formula; symmetry; case; measured; theory; result
Er5P4Se; Immm; -; -; r²SCAN; "density 7.79 g/cm³; energy above competing phases 2 meV/atom; states at Fermi level 0.17 per eV per atom"
IrTaO4; Cmmm; -; -; r²SCAN; "density 10.72 g/cm³; energy above competing phases 143 meV/atom; cohesive energy 6.42 eV/atom; states at Fermi level 0.16 per eV per atom"
Li2HgSiSe4; Pmn2_1; -; -; r2SCAN+rVV10; "density 4.88 g/cm³; energy above competing phases -14 meV/atom; cohesive energy 3.28 eV/atom"
LaAl3Ge3; P63/mmc; -; -; r²SCAN; "density 4.50 g/cm³; energy above competing phases 40 meV/atom; cohesive energy 4.12 eV/atom; states at Fermi level 0.09 per eV per atom"
Zr2Cl; P-3m1; -; -; r²SCAN; "density 5.78 g/cm³; cohesive energy 4.85 eV/atom; states at Fermi level 0.59 per eV per atom"
Y3GaN2; P6_3/mmc; -; -; DFT-LDA; "density 5.88 g/cm³; energy above competing phases 82 meV/atom; states at Fermi level 0.37 per eV per atom"
Sc16NiCu32Ga15; Im-3m; spin-unpolarized; -; r²SCAN; "density 6.97 g/cm³; cohesive energy 4.07 eV/atom; states at Fermi level 0.356 per eV per atom"
Y3C; P-3m1; -; -; r2SCAN+D4; "density 4.51 g/cm³; energy above competing phases 43 meV/atom; states at Fermi level 0.59 per eV per atom"
La3Pt4Zn7; Immm; -; -; r²SCAN; "density 10.22 g/cm³; energy above competing phases 39 meV/atom; cohesive energy 3.96 eV/atom; states at Fermi level 0.59 per eV per atom"
BaPd2GeAs; I4mm; -; -; r²SCAN; "density 7.68 g/cm³; energy above competing phases 68 meV/atom; cohesive energy 4.16 eV/atom; states at Fermi level 0.54 per eV per atom"
α-PbO2; Pbcn; -; "density 9.8 g/cm³ (α (columbite), X-ray); PbO2 (rutile, P42/mnm): cohesive energy 232.3 kcal/mol"; r2SCAN+rVV10; "density 9.79 g/cm³; energy above competing phases -57 meV/atom; cohesive energy 3.96 eV/atom"
Zr3Al; Pm-3m; -; density 5.971 g/cm³ (X-ray density); r²SCAN; "density 5.95 g/cm³; energy above competing phases -11 meV/atom; cohesive energy 5.47 eV/atom; states at Fermi level 0.68 per eV per atom"
ilmenite-type MgGeO3; -; -; density 4.97 g/cm³ (ilmenite); r²SCAN; "density 4.96 g/cm³; energy above competing phases 9 meV/atom; cohesive energy 5.16 eV/atom"
Zr5N2; C2/c; -; -; r²SCAN; "density 6.62 g/cm³; energy above competing phases 17 meV/atom; cohesive energy 6.59 eV/atom; states at Fermi level 0.57 per eV per atom"
Ag3Sn; Pmmn; -; density 9.93 g/cm³ (Cu3Ti type (oP8)); DFT-LDA; "density 10.48 g/cm³; states at Fermi level 0.27 per eV per atom"
Mg2VO4Cl; Pbcm; -; -; r²SCAN; "density 2.79 g/cm³; energy above competing phases 46 meV/atom; cohesive energy 5.26 eV/atom"
GaGeSe; R-3m; -; -; r2SCAN+rVV10; "density 5.09 g/cm³; energy above competing phases 8 meV/atom; cohesive energy 3.71 eV/atom"
MgGa2SnN4; Pc; -; -; r2SCAN+rVV10; "density 5.63 g/cm³; energy above competing phases 14 meV/atom; cohesive energy 4.44 eV/atom"
cubic perovskite SrTiO3; -; -; density 5.116 g/cm³ (cubic, single crystal, 293 K); r2SCAN+U+rVV10; density 5.13 g/cm³
Y16WMo15O48; P-1; -; -; r2SCAN+U; "density 6.40 g/cm³; energy above competing phases 15 meV/atom"
Y2Ga3Al3(BO3)8; P1; -; -; r²SCAN; "density 4.19 g/cm³; energy above competing phases 5 meV/atom; cohesive energy 6.47 eV/atom"
BaSm2W4O16; C2/c; -; -; HSE; "density 7.17 g/cm³; energy above competing phases 18 meV/atom"
Bi4ZnO9; P2/c; -; -; r²SCAN; "density 8.60 g/cm³; energy above competing phases 64 meV/atom; cohesive energy 3.67 eV/atom"
Cu8Os(BC2N2)(BC4N4)7(CN)N; P1; -; -; r²SCAN; "density 2.12 g/cm³; energy above competing phases 544 meV/atom; cohesive energy 5.71 eV/atom"